intermetallic Pt$_{4}$Mg$_{3}$Al (I4/mmm, No. 139) was studied in r2SCAN+SOC, where its density of states within about 0.2 eV of the Fermi level equals 0.197 states/eV per atom.
the hafnium aluminum gallium nitride Hf$_{6}$AlGaN (F-43m, No. 216) was studied in DFT-PBEsol, where its density of states within about 0.2 eV of the Fermi level equals 0.887 states/eV per atom.
Within HSE12s, the lutetium oxide Lu$_{2}$O (P-3m1, No. 164) is found to have a density of states within about 0.2 eV of the Fermi level of 0.776 states/eV per atom and a mean Fermi velocity of 4.068 10⁵ m/s.
Within DFT (LDA), 1T'-tantalum(IV) telluride (at 4.5 GPa) is found to have a density of states within about 0.2 eV of the Fermi level of 0.366 states/eV per atom.
D022 NbAl3 (I4/mmm) was studied in revTPSS, where its density of states within about 0.2 eV of the Fermi level equals 0.162 states/eV per atom and its mean Fermi velocity equals 2.914 10⁵ m/s.
FePt2Pd6 (C2/m) was studied in AM05, where its density of states within about 0.2 eV of the Fermi level equals 1.112 states/eV per atom, its spin polarisation near the Fermi level equals -9.02 % and its largest spin moment on one atom equals 3.261 μB.
Within PBEsol+SOC, Ru3Si (Fm-3m) is found to have a density of states within about 0.2 eV of the Fermi level of 1.355 states/eV per atom, a largest spin moment on one atom of 0.908 μB and a largest orbital moment on one atom, in size of 0.037 μB.
Sc5Pt4Sn (P4/mmm) (+1.6% uniaxial strain along [100]) was studied in vdW-DF-cx, where its density of states within about 0.2 eV of the Fermi level equals 0.653 states/eV per atom.